COOH(ads) → CO2(ads) + H(ads) on Al-terminated Ni2Al3(10-11); rev-vdW-DF2 (remark: this method missed its lab check); forward barrier Ea,fwd, referenced to the adsorbed reactant 0.95 eV
amorphous indium gallium zinc oxide with an atomic ratio of In:Ga:Zn = 2:1:2, nearest metal to an H on metal at interstitial H (charge -1); r2SCAN ΔSCF (remark: not checked against measurements; a learned potential made the glass; some sites include a lasting rearrangement of the glass; most sites probably have a lower form); 1σ spread of the Ga 2p core-level binding-energy shift over 5 sites where that atom is Ga 0.17 eV; 1σ spread of the Zn 2p core-level binding-energy shift over 16 sites where that atom is Zn 0.32 eV
gaseous ZnEt(NEt2), name: (diethylamido)(ethyl)zinc; binary-encounter-Bethe (BEB) theory on G0W0 levels//ωB97X-D3(BJ) (remark: this method missed its lab check); peak total electron-impact ionisation cross-section 23.3 Å²
germanium, Co_Ge, at the measured lattice, charge -2, spin 3/2, about Td symmetry, nucleus: Co with 4 Ge at 2.35 to 2.36 Å, part of the defect and with the most spin; HSE06; site spin magnetisation (Voronoi-cell integration) 2.437 electrons; spin-up minus spin-down s occupation in the atom's PAW sphere 0.017 electrons; l = 1 component of the spin population in the atom's PAW sphere 0.087 electrons; d-projected spin magnetization within the atom's PAW sphere 2.181 electrons
gas-phase oxidative addition Cu(hfac) + CH3CH2I → Cu(C2H5)(hfac)I, hfac: hexafluoroacetylacetonate; transition-state theory with Eckart tunneling on ωB97M-V//ωB97X-D3(BJ) (remark: this method missed its lab check on rates; overstated, as the saddle lies below the reactants; may be far slower at low pressure; backside and radical paths weren't searched); log10 per-collision reaction probability (HPL, 100 °C) -1.7; log10 per-collision reaction probability (HPL, 200 °C) -2.6; log10 per-collision reaction probability (HPL, 300 °C) -3.2; log10 per-collision reaction probability (HPL, 400 °C) -3.6
amorphous indium gallium oxide with an atomic In:Ga ratio of 2:1, O atom (bonded to 4 In; 2.66 Å from the defect) at interstitial H (charge -1; as a hydroxyl; nearest metals In at 2.5 Å, In at 2.7 Å, In at 2.7 Å, In at 2.7 Å and In at 2.8 Å); LAK on r2SCAN geometries (remark: such values missed their lab check; a learned potential made the glass; metals trap two of the electrons, and in HSE06 such forms are almost never as stable as charge +1; includes a lasting rearrangement of the glass; the sign means little, as η is near 1); ¹⁷O quadrupole coupling constant (C_Q) -2.31 MHz
diffusion of P along the fcc Ir Σ5 (310)[001] symmetric tilt GB; RPBE (remark: the same calculation in r2SCAN missed its lab check); Em of the P interstitial/interstitialcy along [001] 1.49 eV; Em of the P interstitial/interstitialcy along [1-30] 1.52 eV
cadmium(II) telluride, Cl_Te-V_Cd complex, lowest-energy configuration for each charge state; HSE06 (remark: not checked against measurements); lowest principal elastic dipole moment at charge +1 and EF = Ev (positive sign: defect expands the lattice) -4.1 eV; intermediate principal value of the force dipole tensor (elastic dipole, positive for dilation of the crystal) in the +1 charge state, EF at the valence band top 0.1 eV; largest principal elastic dipole component, q = +1, Fermi level referenced to and set at the VBM (positive sign for lattice dilation) 1.8 eV
O interstitial near the m-HfO2(001)/a-SiO2 interface, host a-SiO2, depth from interface 1: 5.5 Å, bonded neighbors: 1 O at q = +2, 2 Si at q = -2; HSE06 (remark: one site in one model; its depth differs with its charge; this method missed its lab check); isotropic O-17 hyperfine coupling constant of the atom with the largest spin density, charge state +1 -45.5 MHz
bare W(110), reaction InMe3 → InMe2* + Me* (dissociative adsorption), 1.13 nm² cell; rev-vdW-DF2//r2SCAN+rVV10 (remark: not checked against measurements); energy of reaction from isolated reactants to product, at the best site identified -2.84 eV
gallium mononitride, S_N-F_i complex, charge 0, Cs symmetry, local vibrational mode: the highest of 7, mostly of atoms other than the defect's F; RPBE at r2SCAN's lattice; harmonic frequency 778 cm⁻¹
alpha-aluminum(III) oxide (R-3c), Ga_Al-Mg_Al complex, charge +2, spin 3/2, about C1 symmetry, nucleus: O with 3 Al at 1.90 to 1.99 Å, 2.69 Å from the atom with the most spin, the higher in isotropic coupling's size of 2 such; r2SCAN on HSE06 geometries (remark: in a test radical the isotropic part was over 25% off the all-electron value); ¹⁷O hyperfine coupling (Axx + Ayy + Azz)/3 -31.7 MHz; ¹⁷O dipolar hyperfine coupling T (A∥ = a_iso + 2T) -36.4 MHz
polar tetragonal (P4mm) BaTiO3(001) slab between the (001) faces of two short-circuited iron electrodes, 16 cation planes thick, ending in TiO2 below and BaO above, bcc Fe strained to fit the film, abrupt single-domain model, polarized away from the top interface, planes counted from the interface that the polarization points away from; r2SCAN+rVV10 (remark: not checked against measurements); mean Bader charge per cation in cation plane 1 1.45 e; mean Bader charge per cation in cation plane 2 2.27 e; mean Bader charge per cation in cation plane 3 1.56 e; mean Bader charge per cation in cation plane 4 2.28 e; mean Bader charge per cation in cation plane 5 1.56 e; mean Bader charge per cation in cation plane 6 2.29 e
product complex of the gas-phase reaction Ru(EtCp)(dmpd) + Si(NH2)4 → Ru(dmpd)(NH2) + Si(NH2)3(cyclo[C(CH2CH3)CHCHCHCH]), singlet; second reactant: a molecular model of an amino group; surface modeled: silicon nitride; dmpd: 2,4-dimethylpentadienyl; ωB97M-V//ωB97X-D3(BJ) (remark: not checked against measurements); enthalpy minus the summed enthalpies of the isolated reactants, all at 298 K 146.2 kJ/mol
amorphous indium zinc oxide with an atomic In:Zn ratio of 1:2, O atom (bonded to 2 In and 2 Zn; 3.15 Å from the defect) at an O vacancy holding one H (charge +1; as H on metal; the missing O was bonded to 4 Zn; nearest metals Zn at 1.9 Å, Zn at 1.9 Å, Zn at 2.0 Å, Zn at 2.5 Å and Zn at 3.5 Å); HSE06 on r2SCAN geometries (remark: such values missed their lab check; a learned potential made the glass); ¹⁷O quadrupole coupling constant (C_Q) -2.45 MHz
Cu–CF2C(O)CHC(CF3)O bond cleavage in Cu(CF2C(O)CHC(CF3)O)*, giving Cu* and CF2C(O)CHC(CF3)O*, on Al/Cu-terminated η2-CuAl(001) (axes b < c < a); harmonic transition-state theory on RPBE//rev-vdW-DF2 (remark: DFT didn't follow the whole path); log10(kf/s⁻¹) at 200 °C 8.8; log10(kf/s⁻¹) at 300 °C 9.5; log10(kf/s⁻¹) at 400 °C 10.0; log10 of the backward rate constant in site⁻¹ s⁻¹ at 300 °C and unit coverages 6.0
bare C54-TiSi2(001), recoil ejection of Si from the surface, kick along the outward normal to the Si atom, which has 4 Si-Ti and 3 Si-Si bonds to the surface and is outermost, 1.57 nm² cell at 0 K, one trajectory after a recoil of 5.949 eV; r2SCAN molecular dynamics; maximum restoring force on the Si atom 2.32 eV/Å; upward displacement of the Si atom at maximum force 2.31 Å; polar emission angle as the Si comes clear of the surface 44 degrees; tangential kinetic energy of the silicon atom as it breaks free of the surface 0.21 eV; substrate kinetic energy as the silicon atom escapes from the surface 0.33 eV; maximum substrate atom displacement at the moment of Si escape 0.26 Å
Si0.5Ge0.5(100)-(2×1), with one H on each dimer atom, Cl atom (in Cl3Ti; bonded to Ti; one of 3 alike) of the adsorbed product of the step Si-H* + TiCl4 → Si-TiCl3* + HCl, coverage 0.82 per nm²; r2SCAN on r2SCAN+rVV10 geometries (remark: one random arrangement of the alloy; the product may have lower forms; less sure, as electrons probably drifted into a level that the hole pulls down); QTAIM charge of Cl in the presence of the core hole, including the hole's charge 0.09 e; gain in QTAIM electron population of the adsorbate due to the core hole (exaggerates the charge transfer) 0.40
Mn occupying Si sites at the (211) twin boundary of C11b MoSi2, Γ = 1/0.85 atoms/nm²; PBEsol (remark: not checked against measurements); free-surface minus interface segregation energy per solute atom (Rice-Wang, negative = embrittling), with the most stable site on either fracture surface 0.44 eV
hydroxylated hexagonal La2O3(0001), with 10.0 OH per nm², surface O atom (bonded to 4 La; 3.4 Å below the adsorbate-free surface's top heavy atom) beside reacted SiCl4 (split into Cl3Si (on O) and Cl (on La)), coverage 0.83 per nm²; r2SCAN on r2SCAN+rVV10 geometries (remark: one of several forms of this termination; the surface is metastable, as it has a lower form; other products may be lower; a little less sure, as it converged slowly); QTAIM charge of O in the presence of the core hole, including the hole's charge -0.86 e
monoclinic HfO2(010) sandwiched between Pt(111) electrodes, added O atom (bonded to 1 Pt at 2.00 Å and 2 Hf at 2.06 to 2.07 Å; 1.9 Å into the monoclinic HfO2(010) from the electrode's outer plane) at interstitial O (1.9 Å into the monoclinic HfO2(010) from the electrode's outer plane) in a stack; PBEsol ΔSCF on r2SCAN geometries (remark: atoms' shifts narrowly missed their lab check; one small model of the interface; the shift's zero is unsure by a few tenths of an eV); BE(O 1s) − mean BE(O 1s in defect-free monoclinic HfO2(010), 3–5.5 Å from the metal) -0.73 eV; O 1s binding-energy shift excluding final-state screening, referenced to the average 3 to 5.5 Å from the metal in monoclinic HfO2(010) without the defect -0.04 eV; final-state binding-energy shift ΔE_final of O 1s w.r.t. the site average in pristine m-HfO2(010) at a distance of 3 to 5.5 Å from the metal -0.69 eV
substitutional Al at the Ta site in an amorphous Ta2O5 stack between TiN(001) electrodes with 5.2 extra O/nm², 2.8 Å from the outermost electrode layer at interface 1, site with 1 N + 6 O nearest neighbours, areal density 8.6×10¹³ cm⁻²; r2SCAN (remark: one site in one model; includes a wider rearrangement of the stack; not checked against measurements); formation energy at the electrode's Fermi level (against fcc Al and bcc Ta) 0.86 eV
the reaction SiCl3F* → SiCl3* + F* on Ni/Si-terminated NiSi(010) (axes b < a < c); harmonic transition-state theory on rev-vdW-DF2 (remark: this method missed its lab check on barriers; only an estimate, as no saddle converged); log10(kf/s⁻¹) at 200 °C 8.6; log10(kf/s⁻¹) at 300 °C 9.2; log10(kf/s⁻¹) at 400 °C 9.6; log10 of the backward rate constant in site⁻¹ s⁻¹ at 300 °C and unit coverages 0.3; log10 of the reaction probability per gas-surface collision at 300 °C -4.0
4H-carborundum, As substituting for Si adjacent to vanadium substituting for Si, lowest-energy configuration for each charge state; r2SCAN (remark: the pair may not be bound; not checked against measurements); lowest principal elastic dipole moment at charge +2 and EF = Ev (positive sign: defect expands the lattice) -1.1 eV; intermediate principal value of the force dipole tensor (elastic dipole, positive for dilation of the crystal) in the +2 charge state, EF at the valence band top 10.3 eV; largest principal elastic dipole component, q = +2, Fermi level referenced to and set at the VBM (positive sign for lattice dilation) 10.3 eV